Calculated properties

r2SCAN+rVV10 gives the (100) surface of CdHgOSe in Pca21 (13.4 Å film) a calculated E$_{gap}$ of 0.5 eV.